Ga1 P1, N-vacancy pair (N_P–Va_P), charge state -1 by r²SCAN (remark: such values missed their lab check, which had only other elements; one k-point can split like atoms by about 0.3 eV) -> initial-state P 2p binding-energy shift from the perfect crystal (one atom 4.8 Å from the defect's centre) -0.21 eV, initial-state P 2p binding-energy shift from the perfect crystal (one atom 4.9 Å from the defect's centre) -0.19 eV, initial-state P 2p binding-energy shift from the perfect crystal (one atom 5.0 Å from the defect's centre) -0.21 eV, initial-state P 2p binding-energy shift from the perfect crystal (one atom 5.1 Å from the defect's centre) -0.37 eV, initial-state P 2p binding-energy shift from the perfect crystal (one atom 5.2 Å from the defect's centre) -0.38 eV, initial-state P 2p binding-energy shift from the perfect crystal (one atom 5.7 Å from the defect's centre) -0.22 eV